First-principles data

PBE gives molybdenum replacing zirconium (Mo_Zr) in ZrSi2 (C2/c) (1 out of 10) a lattice constant a of 3.683 Å, a lattice constant b of 14.70 Å, a lattice constant c of 3.662 Å, a mean distance from the doped site to its 10 nearest neighbours of 2.751 Å and a change in volume per atom of -1.609 %.